crystal & space group & system & method & remark & result \\
\hline
Al & Fm-3m & cleavage through a sheet of Nb on Al sites in the (111) plane, 3.63 Nb per nm² or 1 per 4 primitive cells of the plane, neutral cell, cut between atomic planes 2.30 Å apart & r²SCAN & - & unrelaxed separation energy at an opening displacement of 0.25 Å 0.160 J m-2; unrelaxed separation energy at an opening displacement of 0.45 Å 0.436 J m-2; unrelaxed separation energy at an opening displacement of 0.52 Å 0.543 J m-2; unrelaxed separation energy at an opening displacement of 0.65 Å 0.741 J m-2; unrelaxed separation energy at an opening displacement of 0.9 Å 1.084 J m-2; unrelaxed separation energy at an opening displacement of 1.4 Å 1.576 J m-2 \\
MoS$_2$ & P6$_3$/mmc & (0001) cleavage, 2H, S/S termination, interplanar spacing 3.10 Å at the cut & r2SCAN+rVV10 & - & unrelaxed separation energy at an opening displacement of 1.05 Å 0.156 J m-2; unrelaxed separation energy at an opening displacement of 1.4 Å 0.206 J m-2; unrelaxed separation energy at an opening displacement of 1.9 Å 0.259 J m-2; unrelaxed separation energy at an opening displacement of 2.6 Å 0.305 J m-2; unrelaxed separation energy at an opening displacement of 3.6 Å 0.342 J m-2; rigid separation energy in the large-separation limit 0.396 J m-2 \\
Co & P6$_3$/mmc & cleavage fracture on a (0001) plane decorated with Se_Co substitutional defects, 1 Se per 4 primitive in-plane unit cells (planar density 4.78 × 10¹⁴ cm⁻²), electrically neutral cell, fracture plane between layers initially 1.98 Å apart & GGA-PBEsol & - & unrelaxed separation energy at an opening displacement of 0.25 Å 0.336 J m-2; unrelaxed separation energy at an opening displacement of 0.45 Å 0.842 J m-2; unrelaxed separation energy at an opening displacement of 0.51 Å 1.005 J m-2; unrelaxed separation energy at an opening displacement of 0.65 Å 1.381 J m-2; unrelaxed separation energy at an opening displacement of 0.9 Å 1.991 J m-2; unrelaxed separation energy at an opening displacement of 1.4 Å 2.864 J m-2 \\
Cu & Fm$\bar{3}$m & decohesion at a (111) layer of interstitial hydrogen atoms, 1 H per 4 primitive in-plane unit cells (planar density 4.52 × 10¹⁴ cm⁻²), electrically neutral cell, fracture plane between layers initially 2.06 Å apart & r²SCAN & - & unrelaxed separation energy at an opening displacement of 0.25 Å 0.252 J m-2; unrelaxed separation energy at an opening displacement of 0.45 Å 0.625 J m-2; unrelaxed separation energy at an opening displacement of 0.65 Å 1.009 J m-2; unrelaxed separation energy at an opening displacement of 0.9 Å 1.429 J m-2; unrelaxed separation energy at an opening displacement of 1.4 Å 2.008 J m-2; unrelaxed separation energy at an opening displacement of 2.2 Å 2.440 J m-2 \\
HfO$_2$ & P2$_1$/c & (010) cleavage, monoclinic baddeleyite phase, a < b < c, β = 100°, cleaved between atomic layers 0.08 Å apart, both surfaces O-terminated & r²SCAN & - & unrelaxed separation energy at an opening displacement of 0.15 Å 0.207 J m-2; unrelaxed separation energy at an opening displacement of 0.3 Å 0.709 J m-2; unrelaxed separation energy at an opening displacement of 0.45 Å 1.362 J m-2; unrelaxed separation energy at an opening displacement of 0.55 Å 1.829 J m-2; unrelaxed separation energy at an opening displacement of 0.6 Å 2.063 J m-2; unrelaxed separation energy at an opening displacement of 0.8 Å 2.963 J m-2 \\
RuSi & Pm$\bar{3}$m & (100) cleavage, interlayer spacing 1.46 Å at the cut, Ru termination on one face and Si on the other & r²SCAN & r2SCAN probably overstates the clean faces' magnetism & unrelaxed separation energy at an opening displacement of 1.05 Å 3.645 J m-2; unrelaxed separation energy at an opening displacement of 1.4 Å 4.583 J m-2; unrelaxed separation energy at an opening displacement of 1.9 Å 5.461 J m-2; unrelaxed separation energy at an opening displacement of 2.6 Å 6.085 J m-2; unrelaxed separation energy at an opening displacement of 3.6 Å 6.499 J m-2; rigid separation energy in the large-separation limit 6.672 J m-2 \\
TiAl3 & I4/mmm & cleavage on the (110) plane, D022 structure, cut between atomic planes 1.35 Å apart, with Al outermost on one side and Ti and Al on the other & r²SCAN & r2SCAN probably overstates the clean faces' magnetism & unrelaxed separation energy at an opening displacement of 0.15 Å 0.111 J m-2; unrelaxed separation energy at an opening displacement of 0.3 Å 0.376 J m-2; unrelaxed separation energy at an opening displacement of 0.45 Å 0.722 J m-2; unrelaxed separation energy at an opening displacement of 0.6 Å 1.104 J m-2; unrelaxed separation energy at an opening displacement of 0.8 Å 1.618 J m-2; unrelaxed separation energy at an opening displacement of 1.05 Å 2.212 J m-2 \\
MgO & Fm$\bar{3}$m & (211) cleavage, interlayer spacing 0.86 Å at the cut, mixed Mg/O termination on both faces & r²SCAN & - & unrelaxed separation energy at an opening displacement of 1.05 Å 4.134 J m-2; unrelaxed separation energy at an opening displacement of 1.4 Å 5.568 J m-2; unrelaxed separation energy at an opening displacement of 1.9 Å 7.074 J m-2; unrelaxed separation energy at an opening displacement of 2.6 Å 8.165 J m-2; unrelaxed separation energy at an opening displacement of 3.6 Å 8.597 J m-2; rigid separation energy in the large-separation limit 8.761 J m-2 \\
SiC & P63mc & cleavage through a sheet of interstitial H in the (0001) plane, 4H polytype, 24.4 H per nm² or 2 per primitive cell of the plane, neutral cell, cut between atomic planes 1.89 Å apart, with Si outermost on one side and C on the other & r²SCAN & the guests by themselves already part the crystal & unrelaxed separation energy at an opening displacement of 2.2 Å 0.040 J m-2 \\
AlRh & Pm$\bar{3}$m & (111) cleavage, interlayer spacing 0.86 Å at the cut, Al termination on one face and Rh on the other & r²SCAN & - & unrelaxed separation energy at an opening displacement of 1.4 Å 3.473 J m-2; unrelaxed separation energy at an opening displacement of 1.9 Å 4.292 J m-2; unrelaxed separation energy at an opening displacement of 2.6 Å 4.863 J m-2; unrelaxed separation energy at an opening displacement of 3.6 Å 5.155 J m-2; rigid separation energy in the large-separation limit 5.254 J m-2 \\
Mo & Im$\bar{3}$m & decohesion at a (100) layer of interstitial hydrogen atoms, 20.14 H atoms/nm² (2 per primitive in-plane cell), charge-neutral supercell, cleaved between atomic layers 1.58 Å apart & r²SCAN & r2SCAN probably overstates the clean faces' magnetism & rigid separation energy in the large-separation limit 4.032 J m-2 \\
NiSi$_2$ & Fm$\bar{3}$m & (110) cleavage, C1 (fluorite) structure, split between adjacent atomic planes spaced 1.90 Å, Ni and Si in the top layer of each half & r²SCAN & - & unrelaxed separation energy at an opening displacement of 1.4 Å 2.230 J m-2; unrelaxed separation energy at an opening displacement of 1.9 Å 2.481 J m-2; unrelaxed separation energy at an opening displacement of 2.6 Å 2.643 J m-2; unrelaxed separation energy at an opening displacement of 3.6 Å 2.725 J m-2; rigid separation energy in the large-separation limit 2.758 J m-2 \\